monoclinic PdNiCo8Fe3 (Cm, monoclinic) by GGA-PBEsol => mass per unit volume 9.378 g/cm^3, avg. NN distance r_NN 2.430 Å, unit-cell parameter a 14.66 Å, b 3.503 Å, lattice parameter c 5.563 Å, interaxial angle β in the conventional cell 94.53 °
rhombohedral Ga3IrZrHf (R3m, rhombohedral) by r²SCAN => mass per unit volume 11.22 g/cm^3, avg. NN distance r_NN 2.725 Å, mean Hf–neighbor distance (16 nearest neighbors) 3.082 Å, mean Zr–neighbor distance (16 nearest neighbors) 3.082 Å
MnFe3Pt4Ni5 (Cm) by r²SCAN => mass per unit volume 12.93 g/cm^3, avg. NN distance r_NN 2.490 Å, unit-cell parameter a 13.37 Å, b 3.725 Å, lattice parameter c 9.423 Å, interaxial angle β in the conventional cell 134.8 °
Ta4SeS7 (R3m) by r2SCAN+D3(BJ) => mass per unit volume 7.054 g/cm^3, avg. NN distance r_NN 2.473 Å, unit-cell parameter a 6.749 Å, lattice parameter c 18.39 Å, mean Se–neighbor distance (3 nearest neighbors) 2.590 Å, mean S–neighbor distance (3 nearest neighbors) 2.464 Å